{"formula": "TiTaWCo9", "sg": "P3m1", "case": "uniaxial ε_[0001] = +2.4%, ε⊥ = 0", "xc": "revTPSS", "DOS near EF (about ±0.4 eV) [states/eV per atom]": 0.967}
{"formula": "CdZnTe2", "sg": "R3m", "case": "(0001) biaxial strain, ε = -2.25%", "xc": "bond-order (force field)", "lowest zone-center optical phonon frequency (negative if imaginary) [cm^-1]": 61.06}
{"formula": "BaMgB8", "sg": "Pmn2_1", "case": "lattice parameters set to CaMgB8 values", "xc": "RPBE", "DOS near EF (about ±0.4 eV) [states/eV per atom]": 0.061}
{"formula": "potassium metaantimonate", "sg": "Pnma", "case": "(100) biaxial strain, ε = +2.4%", "xc": "GGA-PBEsol", "maximum distance from Sb to its first-shell neighbors [Å]": 2.042, "(100) out-of-plane strain [%]": -1.199}
{"formula": "Ti2Si3C5", "sg": "R3m", "case": "+1.2% biaxial strain in the (0001) plane", "xc": "rSCAN", "remark": "doubtful", "effective mass of electrons [mₑ]": 0.76}
{"formula": "yttrium monoselenide", "sg": "Fm-3m", "case": "lattice parameters set to YS values", "xc": "DFT-LDA", "DOS near EF (about ±0.2 eV) [states/eV per atom]": 0.388, "average Fermi velocity [10⁵ m/s]": 10.39, "GH [GPa]": 55.97, "E_VRH [GPa]": 150.3, "elastic stiffness constant C11 [GPa]": 407.2, "elastic stiffness constant C12 [GPa]": 35.45}
{"formula": "NaCsGeH6", "sg": "F-43m", "xc": "PET-MAD-S 1.6 (machine-learned potential)", "heat of formation [eV/atom]": 0.05}
{"formula": "WGePbO6", "sg": "P2", "case": "under 1 GPa", "xc": "GGA-PBE", "theoretical band-gap energy [eV]": 3.28}